Computed values

C8H4CuN4NiS4 (P4_2/mmc)
functional: r2SCAN+rVV10
stiffness matrix element C11: 68.8 GPa
stiffness matrix element C12: 19.8 GPa
stiffness matrix element C13: 9.5 GPa
stiffness matrix element C33: 30.6 GPa
stiffness matrix element C44: 2.5 GPa
stiffness matrix element C66: 0.3 GPa

rock-salt niobium carbide
functional: r²SCAN
Drude plasma energy ħΩ_p: 7.71 eV
RMS Fermi velocity: 8.56 ×10⁵ m/s
λ × ρ_0: 7.13 ×10⁻¹⁶ Ω m²

La3Co2Ge4 (C2/m)
functional: r²SCAN
stiffness matrix element C44: 37.4 GPa
stiffness matrix element C55: 40.8 GPa
stiffness matrix element C66: 58.1 GPa
stiffness matrix element C15: 11.2 GPa
stiffness matrix element C25: 3.9 GPa
stiffness matrix element C35: -3.5 GPa

Ba8In (I4/mmm)
functional: r²SCAN
K_0: 9 GPa

TlSrMn2Br8 (P-3)
functional: HSE
calculated energy band gap: 0.00 eV

CaIn2Si2O8 (P2_1/c)
functional: r²SCAN
volume per atom: 14.4 Å3/atom

AgAu2Zn3 (Cmmm)
functional: r²SCAN
V_zz(Ag): 1.66 ×10²¹ V/m²
asymmetry parameter η of the Ag EFG tensor: 0.53

MnRh4In3 (P4/mmm)
functional: r²SCAN
stiffness matrix element C11: 290 GPa
stiffness matrix element C12: 94.7 GPa
stiffness matrix element C13: 134 GPa
stiffness matrix element C33: 253 GPa
stiffness matrix element C44: 97.8 GPa
stiffness matrix element C66: 57.0 GPa